DFT results

amorphous phase of InGaZnO4 (3 K/ps quench), O atom (bonded to 1 In and 2 Ga at 1.82 to 2.22 Å), defect-free, melt-quenched sample 8
functional: LAK on r²SCAN geometries
remark: such values missed their lab check; a learned potential made the glass
electric quadrupole coupling constant C_Q of the O-17 nucleus: 4.57 MHz